Calculated properties

Crystal & Symmetry & Case & Functional & Remark & Result \\
\hline
SiSCl2 & C2/m & - & PET-OMAD-S (machine-learned potential) & doubtful: it includes the strain energy of another functional's geometry & formation energy -0.23 eV/atom \\
MoN$_2$W & Pnnm & biaxial ε$_∥$ = +1.6%, (001) plane & PBE & - & volume 10.4 Å³/atom \\